Computed values

compound, functional, result
tetragonal HfO2 (001)/ScNbO4 (010) interface, r2SCAN+rVV10, ideal work of separation (W_sep) 2.05 J/m2; shortest film–substrate distance 2.23 Å; interface dipole potential step ΔV 0.95 eV
Mo2N (001)/Rh2P (100) interface, r2SCAN+rVV10, ideal work of separation (W_sep) 4.07 J/m2; shortest film–substrate distance 2.14 Å; V_CPD -0.92 eV